At the HSE06 on r2SCAN+rVV10 geometries level, wurtzite AlN:Ca (6.25% of cation sites) with compensating N vacancies (2.08% of N sites) (fully relaxed, one Al45Ca3N47 SQS, lowest unconstrained polarization switching pathway found for 48 f.u.) shows a computed band gap (at the transition state) of 2.70 eV. At the DFT (PBEsol) level, perovskite BaTiO3 with 4 Sr for Ba and 4 Zr for Ti in 8 formula units (one quasi-random cell, stress-free, space group P1) (remark: not checked against measurements) shows a computed band gap of 2.65 eV. According to DFT-LDA, AbC/AbC-stacked PtSSe over PtSe2 (Se, Pt and S planes from the bottom up) (stacking written from the bottom layer up, anion sites capitalized, lattice mismatch fully accommodated by strain) (remark: not checked against measurements) has a computed band gap of 0.31 eV. According to HSE06 on r2SCAN+rVV10 geometries, antipolar Pbca-ZrO2 with 6.25% of the host cations replaced by barium and 6.25% by molybdenum (stress-free, Zr28Ba2Mo2O64 SQS supercell, one configuration) (remark: not checked against measurements) has a computed band gap (counting any defect levels) of 2.76 eV. According to HSE06 on r2SCAN+rVV10 geometries, Tb-substituted m-phase ZrO2 (P21/c) with a Tb cation fraction of 12.5% and a compensating O-vacancy fraction of 3.12% (stress-free, Zr28Tb4O62 SQS supercell, one configuration) (remark: not checked against measurements; 4f levels left out) has a computed band gap (counting any defect levels) of 5.09 eV. According to HSE06 on r2SCAN+rVV10 geometries, AbC AcB-stacked ZrSSe on ZrSe2, with ZrSSe ordered Se-Zr-S from the bottom (stacking written from the bottom layer up, anion sites capitalized, lattice mismatch fully accommodated by strain) (remark: not checked against measurements) has a computed band gap of 1.07 eV. At the HSE06 on r2SCAN+rVV10 geometries level, ZB AlN containing 12.5% lithium and 25% hafnium (cation basis) (stress-free, Al30Hf12Li6N48 SQS supercell, one configuration) (remark: this method missed its lab check) shows a computed band gap (counting any defect levels) of 1.67 eV. At the optB86b-vdW level, a 5-layer MoSe2 film with stacking AbA BcB CaC BcB CaC, lettered from the bottom (registry given bottom first, anions in caps) (remark: not checked against measurements) shows a computed band gap of 0.93 eV. According to r2SCAN meta-GGA, the antipolar Pbca phase of ZrO2 (ε_xx = ε_yy = 0% referred to the polar phase's (011) plane, this phase's own lowest-energy orientation) (remark: not checked against measurements) has a computed band gap of 4.34 eV. At the HSE06 on r2SCAN+rVV10 geometries level, polar orthorhombic ZrO2 whose cation sites are 3.12% Y and 3.12% Gd, with 1.56% of the O sites vacant to compensate (zero pressure, single Zr30YGdO63 SQS realization, uniform (no nucleation or domain walls) switching via Pbcm with through-plane O displacement past the cations) (remark: 4f levels left out) shows a computed band gap (at the transition state) of 4.67 eV. At the HSE06 on r2SCAN+rVV10 geometries level, B1-phase GaN with Ca occupying 25% and Sn occupying 25% of cation sites (stress-free, Ga24Ca12Sn12N48 SQS supercell, one configuration) (remark: this method missed its lab check) shows a computed band gap (counting any defect levels) of 2.17 eV. At the r2SCAN meta-GGA level, co-substituted layered hexagonal Al0.67Sc0.33N (no buckling allowed) with Zn at a cation fraction of 4.17% and O at an anion fraction of 4.17% (stress-free, Al30Sc16Zn2N46O2 SQS supercell, one configuration) (remark: the same calculation in HSE06 missed its lab check) shows a computed band gap (counting any defect levels) of 1.93 eV.